revPBE gives W2MoGe2Si4 (Cm) an electronic density of states near the Fermi level (within about 0.4 eV) of 0.176 states/eV per atom.
DFT-PBEsol predicts that Sb_Sn (3-fold site) in Ge2Si3C3Sn2 (R3m) (substitution level 1/8) has an electronic density of states near the Fermi level (within about 0.4 eV) of 0.151 states/eV per atom.
DFT-PBE gives Zr_Ti in TiAlO3 (R-3) (substitution level 1/8) an electronic density of states near the Fermi level (within about 0.4 eV) of 0.240 states/eV per atom, a spin polarisation near the Fermi level of 75.39 %, a net spin magnetization integrated over the cell of 8 Bohr magnetons and a maximum local spin moment of 0.775 Bohr magnetons.
DFT-PBE predicts that Co2Ag2Si3Ge (Pm) has an electronic density of states near the Fermi level (within about 0.4 eV) of 0.400 states/eV per atom.
SCAN predicts that HfScW2Mo2 (Imm2) has an electronic density of states near the Fermi level (within about 0.4 eV) of 0.761 states/eV per atom.
DFT-PBE predicts that v_Al[0] (next to 11 Al and 1 Ga) in ordered Ga0.125Al0.875 (Cmmm) (cell size N_atoms = 32) has an electronic density of states near the Fermi level (within about 0.4 eV) of 0.400 states/eV per atom.
DFT-PBEsol gives Mn_S[0] in Mn2FeSSe2 (P3m1) (cell size N_atoms = 24) an electronic density of states near the Fermi level (within about 0.4 eV) of 0.819 states/eV per atom, a spin polarisation near the Fermi level of -19.08 %, a net spin magnetization integrated over the cell of 41.53 Bohr magnetons and a maximum local spin moment of 3.812 Bohr magnetons.
DFT-r2SCAN predicts that W_Nb in Zr2NbC2N (P-3m1) (substitution level 1/4) has an electronic density of states near the Fermi level (within about 0.4 eV) of 0.249 states/eV per atom.
DFT-PBEsol predicts that Sb_Pt in PtSeTe (P3m1) (16.7% Sb doping) has an electronic density of states near the Fermi level (within about 0.4 eV) of 0.373 states/eV per atom.
DFT-PBEsol gives Li2MnTa3O8 (R3m) an electronic density of states near the Fermi level (within about 0.4 eV) of 0.289 states/eV per atom, a spin polarisation near the Fermi level of 5.45 % and a maximum local spin moment of 4.124 Bohr magnetons.
DFT-r2SCAN gives ordered Sn0.1Ge0.9 (Cm) an electronic density of states near the Fermi level (within about 0.4 eV) of 0.036 states/eV per atom.
DFT-PBEsol gives B_N in Hf3CN2 (P-3m1) (25% B doping) an electronic density of states near the Fermi level (within about 0.4 eV) of 0.276 states/eV per atom.
PW91 gives Hf substituting for Zr (11-fold site) in Zr6CuBi2 (P-62m) (8.33% Hf) an electronic density of states near the Fermi level (within about 0.4 eV) of 0.816 states/eV per atom.
DFT-PBEsol predicts that TlGa3Al4 (R-3m) has an electronic density of states near the Fermi level (within about 0.4 eV) of 0.422 states/eV per atom.
DFT-r2SCAN gives ordered TaSe1.5S0.5 (P3m1) an electronic density of states near the Fermi level (within about 0.4 eV) of 0.463 states/eV per atom.
DFT-r2SCAN predicts that v_Ag[0] in AgAu7 (Fm-3m) (cell size N_atoms = 32) has an electronic density of states near the Fermi level (within about 0.4 eV) of 0.267 states/eV per atom.
DFT-PBE gives S substituting for Br in CuBrI (P-4m2) (1 in 8) an electronic density of states near the Fermi level (within about 0.4 eV) of 0.962 states/eV per atom.
DFT-r2SCAN gives Sb_Sn (5-fold site) in LaCu2Sn2 (P4/nmm) (25% Sb doping) an electronic density of states near the Fermi level (within about 0.4 eV) of 0.284 states/eV per atom.
DFT-r2SCAN gives TiTaC2 (P4/mmm) (remark: doubtful) an electronic density of states near the Fermi level (within about 0.4 eV) of 0.249 states/eV per atom.
DFT-PBE gives Sc_Ti (site 2 of 2) in Ti2IrPtSi4 (Pm) (25% Sc doping) an electronic density of states near the Fermi level (within about 0.4 eV) of 0.498 states/eV per atom.
rSCAN gives Sn6C5Ge (P3m1) an electronic density of states near the Fermi level (within about 0.4 eV) of 0.115 states/eV per atom.
DFT-r2SCAN predicts that ScRu2 (P63/mmc) has an electronic density of states near the Fermi level (within about 0.4 eV) of 0.965 states/eV per atom.
DFT-r2SCAN gives Nb substituting for Ti (site 3 of 3) in Ti3Cr3Al2C4 (P3m1) (16.7% Nb) an electronic density of states near the Fermi level (within about 0.4 eV) of 0.412 states/eV per atom, a spin polarisation near the Fermi level of 28.69 %, a net spin magnetization integrated over the cell of 10.88 Bohr magnetons and a maximum local spin moment of 2.251 Bohr magnetons.
DFT-PBEsol predicts that In_Tl in NaTl (Fd-3m) (25% In doping) has an electronic density of states near the Fermi level (within about 0.4 eV) of 0.317 states/eV per atom.
DFT-r2SCAN predicts that Ni_Ge[0] (8-fold site) in PtNiGeSi (Pm) (cell size N_atoms = 32) has an electronic density of states near the Fermi level (within about 0.4 eV) of 0.348 states/eV per atom.
AM05 gives v_Ta[0] (site 1 of 2) in TiWTaC3 (Pm) (cell size N_atoms = 24) an electronic density of states near the Fermi level (within about 0.4 eV) of 0.334 states/eV per atom.
DFT-r2SCAN predicts that corundum-type Ti2O3 has an electronic density of states near the Fermi level (within about 0.4 eV) of 0.372 states/eV per atom.
DFT-PBE predicts that Al substituting for Ga (site 1 of 3) in Lu2CoGa8 (P4/mmm) (12.5% Al) has an electronic density of states near the Fermi level (within about 0.4 eV) of 0.349 states/eV per atom.
DFT-r2SCAN predicts that Nb_Zr[0] in ZrNbC2 (R-3m) (cell size N_atoms = 28) has an electronic density of states near the Fermi level (within about 0.4 eV) of 0.307 states/eV per atom.
DFT-PBEsol gives W_Ti (site 1 of 2) in Ti2NbTa2C5 (R3m) (25% W doping) an electronic density of states near the Fermi level (within about 0.4 eV) of 0.323 states/eV per atom.
DFT-PBE gives Mo_Te[0] (next to 3 Re) in MoRe3S4Te4 (R3m) (cell size N_atoms = 48) an electronic density of states near the Fermi level (within about 0.4 eV) of 0.289 states/eV per atom.
DFT-PBE predicts that Hf_Ti in TiSi (Cmmm) (substitution level 1/16) has an electronic density of states near the Fermi level (within about 0.4 eV) of 0.626 states/eV per atom.